Computed values

Formula, Symmetry, Case, Functional, Remark, Result
2H-MoS2, P63/mmc, B on Mo's site, r2SCAN+rVV10 with HSE06 band edges, further charges may be stable, no. of unpaired e⁻ (charge 0) 1
Na3Cd2AsO6, C2/m, Si on As's site, r2SCAN with HSE06 band edges, further charges may be stable, no. of unpaired e⁻ (charge 0) 1; no. of unpaired e⁻ (charge -1) 0.00
Ruddlesden-Popper Sr2HfO4, -, "N replacing O (NO), Wyckoff 4c, x = 0, y = 0.5, z = 0", r2SCAN with HSE06 band edges, "further charges may be stable; The perfect crystal gains by a distortion that a defect or a carrier set off in another calculation, so it is probably unstable at 0 K, and these numbers are for the undistorted form", no. of unpaired e⁻ (charge +3) 2; no. of unpaired e⁻ (charge +2) 1; no. of unpaired e⁻ (charge +1) 0.00; no. of unpaired e⁻ (charge 0) 1; no. of unpaired e⁻ (charge -1) 0.00
MgCdTe2, Cm, "Cd on Te's site, site 2a at 0.81 0 0.93", r2SCAN+rVV10 with HSE06 band edges, further charges may be stable, no. of unpaired e⁻ (charge +2) 0.00; no. of unpaired e⁻ (charge 0) 0.00; no. of unpaired e⁻ (charge -1) 1
Bi4Ta2O11, "P-1, #2", "Ti replacing Ta (TiTa), 2i position, fractional coordinates 0.42, 0.7, 0.69", r2SCAN with HSE06 band edges, -, no. of unpaired e⁻ (charge -1) 0.00; no. of unpaired e⁻ (charge -2) 1
ordered In0.25Ga0.75N, "Cm, #8", N-on-In antisite (NIn), r2SCAN with HSE06 band edges, -, no. of unpaired e⁻ (charge +2) 0.00; no. of unpaired e⁻ (charge +1) 1; no. of unpaired e⁻ (charge 0) 0.00
Ca2AgBiS4, "Fmm2, #42", Ca-on-Bi antisite (CaBi), r2SCAN with HSE06 band edges, further charges may be stable, no. of unpaired e⁻ (charge 0) 1; no. of unpaired e⁻ (charge -1) 0.00
silicon diselenide, "P2_1/c, #14", "Mn replacing Si (MnSi), Wyckoff position 4e at (0.34, 0.15, 0.72)", r2SCAN+rVV10 with HSE06 band edges, -, no. of unpaired e⁻ (charge +1) 2; no. of unpaired e⁻ (charge 0) 3; no. of unpaired e⁻ (charge -1) 4; no. of unpaired e⁻ (charge -2) 5
CdGaON, "Pca2_1, #29", N-on-O antisite (NO), r2SCAN with HSE06 band edges, -, no. of unpaired e⁻ (charge 0) 1; no. of unpaired e⁻ (charge -1) 0.00
LaBiCu2O2Se2, "P4mm, #99", Ni replacing Cu (NiCu), r2SCAN with HSE06 band edges, -, no. of unpaired e⁻ (charge +1) 2; no. of unpaired e⁻ (charge 0) 1
β-silver metavanadate, "Cm, #8", vanadium self-interstitial, r2SCAN with HSE06 band edges, -, no. of unpaired e⁻ (charge +5) 0.00; no. of unpaired e⁻ (charge +4) 1; no. of unpaired e⁻ (charge +3) 2; no. of unpaired e⁻ (charge +2) 3; no. of unpaired e⁻ (charge +1) 4
cubic indium(III) phosphide, "F-43m, #216", Pt interstitial defect (Pt_i), r2SCAN+rVV10 with HSE06 band edges, further charges may be stable, no. of unpaired e⁻ (charge +2) 0.00; no. of unpaired e⁻ (charge +1) 1; no. of unpaired e⁻ (charge 0) 0.00